Simulation summary

rock salt-type ZrN(110)/Pb(111) interface by r²SCAN+rVV10 → interface separation energy 1.80 J m-2, adhesion energy W$_{ad}$ (capped at twice the metal's surface energy) 0.931 J m-2, contact angle (CA) 0 °, interfacial distance 2.55 Å